First-principles data

Compound & Symmetry & Theory & Largest longitudinal e [C/m²] & Largest longitudinal d [pC/N] & Largest shear d [pC/N] & Size of hydrostatic d [pC/N] & Largest longitudinal g [mV m/N] & Largest thickness coupling k2 [%] \\
\hline
Li$_{2}$AgSb & F$\bar{4}$3m, No. 216 & r²SCAN & 0.05 & 0.5 & 0.8 & 0.0 & 1.9 & 0.0 \\
Y$_{2}$Be$_{2}$GeO$_{7}$ & P$\bar{4}$2$_{1}$m, No. 113 & r²SCAN & 0.25 & 1.5 & 3.0 & 0.0 & 14.3 & 0.2 \\